Calculated properties

| compound | symmetry | system | theory | remark | E_form (E_F at midgap) [eV] |
|---|---|---|---|---|---|
| hafnium(IV) silicate | I4_1/amd | P interstitial defect, at the allowed chemical potentials that minimize its formation energy | r2SCAN with HSE06 band edges | further charges may be stable | 7.00 |
| Cs5BiMo4O16 | C2/c | N on O's site, site 8f at 0.19 0.37 0.26, in the growth that favours it most | r2SCAN with HSE06 band edges | - | 2.68 |